First-principles data

With transition-state theory on optB88-vdW//r2SCAN+rVV10, we obtain for the reaction MoF6 → MoF5* + F* at a full inhibitor layer of acetic acid (bound by AcOH + OH* → C2H3O2* + H2O; 3.4 per nm²) on OH-terminated amorphous SiO<sub>2</sub> (4.1 OH nm⁻²) (1.45 nm² cell, gas at 10 Pa) (remark: not checked against measurements; an unconfirmed saddle; one patch of a glass that a learned potential made; the slab has a lower form; with estimated vibrations) a log k (base 10, k in s⁻¹) for the surface reaction from the adsorbed state at 400 °C of 2.0.